Computed values

We ran RPBE on rescaled rev-vdW-DF2 geometries on subsurface interstitial Si under the Al-terminated Al3Ti(110) surface (1.4 Si atoms/nm², most stable site up to 2.15 Å deep) (remark: the same calculation in rev-vdW-DF2 missed its lab check on pure metals; metastable, as a structure with a displaced host atom lies over 1 eV lower; reference state: metastable, as a structure with a displaced host atom lies lower) and found that its energy relative to Si on the surface is 1.46 eV.
When a Ga atom (bonded to 4 O; 3.60 Å from the defect) at an O vacancy holding one H (charge +1; as H on metal; the missing O was bonded to 1 In and 2 Ga; nearest metals Ga at 1.6 Å, Ga at 2.0 Å, In at 2.5 Å, Ga at 3.3 Å and Ga at 3.6 Å) in amorphous In-Ga-O with In:Ga = 1:5 is calculated with HSE06 on r2SCAN geometries (remark: such values missed their lab check; a learned potential made the glass), the quadrupole coupling C_Q of ⁷¹Ga is 24.6 MHz.
We ran PBEsol on HSE06 geometries on interstitial Co (Co_{i}) in alpha-Al2O3 [R-3c, #167] (charge +1, spin 1, about S6 symmetry, nucleus: Al with 6 O at 1.83 to 2.03 Å, 2.81 Å from the atom with the most spin, mean of 6 alike) and found that its quadrupole coupling eQVzz/h of ²⁷Al is 1.89 MHz and its net spin on the atom (in its Voronoi cell) is -0.002 electrons.
We ran DFT-HSE06 on a defect pair of Au on a lattice site and In on a lattice site (AuSi–InSi) in diamond cubic Si [Fd-3m, #227] (charge 0, spin 1, about C3v symmetry, nucleus: Si with 3 Si at 2.33 to 2.35 Å and 1 In at 2.54 Å, 4.26 Å from the atom with the most spin, mean of 3 alike) (remark: the ground state is unsure; the isotropic part lacks core polarization) and found that its principal ²⁹Si hyperfine value (smallest in size) is -3.23 MHz, its principal ²⁹Si hyperfine value (middle in size) is -3.40 MHz and its principal ²⁹Si hyperfine value (largest in size) is -11.6 MHz.
When the reaction PH3(g) → PH2* + H* (dissociative adsorption; PH2 goes to the In rest atom and H to the In adatom) at an adatom and the nearest rest atom (bare In and bare In) on clean InN(0001) with a 2×2 In-adatom reconstruction (slab model with a 1.30 nm² lateral cell) is calculated with RPBE//r2SCAN+rVV10 (remark: r2SCAN+rVV10 missed its lab check on barriers; its electronic state is in doubt; the surface has already gained unpaired spins), the activation barrier (from the adsorbed state) is 0.72 eV.
When P on Si's site next to interstitial H in HfSiO4 [I41/amd] (charge -1, spin 1/2, about C1 symmetry, nucleus: O with 1 P at 1.70 Å and 2 Hf at 2.10 to 2.11 Å, 1.7 Å from the atom with the most spin) is calculated with DFT-HSE06 (remark: this charge is never the stable one), the principal ¹⁷O hyperfine value (smallest in size) is -20.4 MHz, the principal ¹⁷O hyperfine value (middle in size) is -20.9 MHz, the principal ¹⁷O hyperfine value (largest in size) is -52.6 MHz and the core-polarization part of the isotropic ¹⁷O hyperfine coupling is 7.88 MHz.
We ran HSE06-D3(BJ)//r2SCAN+rVV10 on the etch step (*O)3Si(OH) + HF(g) + NH3(g) → (*O)3SiF + H2O(g) + NH3(g) (HF replacing OH, with NH3 as the proton's relay) on OH-terminated α-cristobalite SiO2(101) (4.9 single silanols/nm²) (periodic surface cell, 1.63 nm² in area) (remark: r2SCAN+rVV10 missed its lab check on barriers; a higher saddle may lie on the way; the saddle covers only a later part of the step; the saddle covers only part of the step) and found that its reverse barrier (from the adsorbed products) is 0.76 eV.
We ran rev-vdW-DF2 on the band of the O-H stretch of hydrogen-bonded OH bonded to two Hf (one mode per cell) at the reacting site before the step O-H* + O-HfCl3* → (O)2HfCl2* + HCl (earlier: HfCl4 binds at O-H and loses Cl as HCl) on a-HfO2 terminated by OH at an areal density of 6.7 nm⁻² (computational cell 1.2 nm² in area) (remark: one small patch, and a learned potential made the glass) and found that its mean length of the stretching bonds is 1.039 Å.